Calculations on the reaction AlCl2* → AlCl* + Cl* (decomposition of an adsorbed fragment; the group's Cl moves to a surface Si atom that is two bonds from its site, and its Al atom bonds to a surface Si atom that is bonded to its site) at the two atoms of one dimer (Si-AlCl2 and Si-Cl) on otherwise clean Si0.5Ge0.5(001)-2×1 with its in-plane lattice constant fixed to that of Si (strain −2.0%) (2.36 nm² supercell) with RPBE//r2SCAN+rVV10 (remark: not checked against measurements; one random arrangement of the alloy; the surface rearranged as it relaxed) yield a reaction energy (negative = exothermic) of 0.03 eV and a reaction energy for forming the product at the most favorable site found of -0.11 eV.
Calculations on the reaction Si-Si + H2 → Si-H + H-Si of one molecule with one Si-Si bond in glassy SiO_x at x = 1.5 (Si44O66 structural model) (2-bond average, typical sites) with PBE0-D3(BJ) on r2SCAN+rVV10 geometries (remark: the same calculation in r2SCAN+rVV10 missed its lab check on reaction energies; the glass is a bond-switching model) yield an overall reaction energy from the free gas molecule and guest-free glass to the product (negative if downhill) of 0.49 eV.
Calculations on scission of surface-bound CH3OH into surface-bound CH3 and OH on Ir(100) with RPBE//rev-vdW-DF2 (remark: not checked against measurements) yield a surface reaction energy ΔE, each adsorbate in its own cell of -0.44 eV.
Calculations on the etch step ClF3(g) → ClF2 (on 1 As and 1 In) + F (on 1 In) (ClF3 breaking its Cl-F bond) on uncovered InAs (110) crystal face (cell area 1.57 nm²) with RPBE//r2SCAN+rVV10 (remark: not checked against measurements) yield an E(product) − E(separated reactants) of -3.00 eV.
Calculations on the decomposition of adsorbed AlF to Al and F adatoms over aluminum-terminated Ni2Al3(10-11) with RPBE//rev-vdW-DF2 (remark: this method puts whole depositions too far uphill) yield a surface reaction energy ΔE, each adsorbate in its own cell of -0.06 eV.
Calculations on CHCHCCHCH* → CHCHCCHC* + H* on Rh(100) with rev-vdW-DF2 (remark: not checked against measurements) yield a surface reaction energy ΔE, each adsorbate in its own cell of 0.38 eV.
Calculations on the fragmentation of surface-bound Ti(cyclo[CCHCHCHCH]) into Ti and cyclo[CCHCHCHCH] adsorbates on the (0001) face of Ti5Si3 (Si/Ti-terminated) with r2SCAN+rVV10//rev-vdW-DF2 (remark: this method puts whole depositions too far uphill; run without spin, with rev-vdW-DF2's change with spin added; the program warned about an electronic state) yield a surface reaction energy ΔE, each adsorbate in its own cell of 0.43 eV.
With r2SCAN+rVV10//rev-vdW-DF2, we obtain for the reaction Al(acac)* → Al* + acac* on Al/Cu-terminated θ-CuAl2(101) (acac: acetylacetonate) (remark: this method puts whole depositions too far uphill) a surface reaction energy ΔE, each adsorbate in its own cell of 0.12 eV.